compound	system	theory	remark	out-of-plane polar displacement of cations relative to anions in cation layer 7 [Å]	out-of-plane polar displacement of cations relative to anions in cation layer 8 [Å]	out-of-plane polar displacement of cations relative to anions in cation layer 9 [Å]	out-of-plane polar displacement of cations relative to anions in cation layer 10 [Å]	out-of-plane polar displacement of cations relative to anions in cation layer 11 [Å]	out-of-plane polar displacement of cations relative to anions in cation layer 12 [Å]
short-circuited asymmetric capacitor of tetragonal BaTiO3 (001) (P4mm) on SrRuO3(001) with SrO termination, topped by Pt(001)	N = 17 cation planes, TiO2 termination, cubic-perovskite SrRuO3 and fcc Pt strained into registry with the film, abrupt monodomain model, down-polarized, counting from the top interface	r²SCAN+rVV10	not checked against measurements	0.13	0.12	0.13	0.12	0.13	0.12